Simulation summary

hybrid DFT (HSE06) run on monoclinic ZrO2 (P21/c), Si on Zr's site next to Si on Zr's site, charge -1, spin 1/2, about C1 symmetry, nucleus: Zr with 7 O at 2.07 to 2.26 Å, 3.37 Å from the atom with the most spin (remark: not checked against measurements; this charge is never the stable one) finished: quadrupole coupling eQVzz/h of ⁹¹Zr = -18.1 MHz, field-gradient asymmetry η = 0.50